one Rh atom on free-standing monolayer 1H-MoTe2 with one Mo vacancy, where it lands, in a periodic sheet of 62 atoms by HSE06+rVV10 on r2SCAN+rVV10 geometries → E_HOMO − E_vac (atom side) -5.04 eV, E_LUMO − E_vac (atom side) -4.27 eV
trigonal SiO2 (space group P3121), α-quartz structure, in biaxial tension in (11-20), equal strains in the plane, free along its normal by RPBE (remark: past the peak, where the crystal may have given way) → average biaxial true stress at 22.5% equibiaxial strain 31.5 GPa
amorphous InGaO_x (In/Ga = 3/1), O atom (bonded to 3 In at 2.02 to 2.07 Å), defect-free, quenched sample 4 by r2SCAN with semicore states (remark: such values missed their lab check; a learned potential made the glass) → nuclear quadrupole coupling constant C_Q of ¹⁷O 5.90 MHz
gaseous ZrCl2⁻, doublet, anion of: zirconium dichloride by ωB97X-D3(BJ) → center–ligand internuclear distance R(Zr–Cl) 2.417 Å, bond angle ∠(Cl–Zr–Cl) 180 deg